First-principles data

| formula | symmetry | case | functional | remark | highest Γ-point phonon frequency [cm⁻¹] |
|---|---|---|---|---|---|
| Ni<sub>2</sub>PtAg<sub>3</sub>Bi<sub>6</sub> | #148 | biaxial ε<sub>∥</sub> = -1%, (0001) plane | DFT (PBEsol) | without LO-TO splitting | 166 |
| SrMgCu<sub>2</sub> | #166 | - | HSE06 hybrid DFT | without LO-TO splitting | 279 |